Calculated properties

Compound & Theory & Remark & Result \\
\hline
single sodium adatom on a bare InP(110) surface & rev-vdW-DF2 & the same calculation in r2SCAN+rVV10 missed its lab check on barriers & second-lowest directional hopping barrier for surface diffusion 0.581 eV \\
isolated Ru adatom on Ta(110) with 25% Mg in the top layer & DFT-PBEsol & not checked against measurements; the search for paths was incomplete; the adatom is metastable, as it's lower once it enters or rearranges the surface; a saddle lies slightly off the traced path; the added element's arrangement is assumed & second-lowest directional hopping barrier for surface diffusion 1.883 eV; barrier for replacement of a surface-layer atom by the adatom (exchange process) 0.982 eV \\
isolated Ni adatom on Cu(110) under 1.5% biaxial compressive strain & r2SCAN+rVV10 & not checked against measurements & second-lowest directional hopping barrier for surface diffusion 1.435 eV; barrier for replacement of a surface-layer atom by the adatom (exchange process) 0.286 eV \\